{"formula": "Pb₂CsRbAs₂", "sg": "C2/m", "xc": "r2SCAN", "avg. NN distance at the Pb site (3 neighbors) [Å]": 2.834}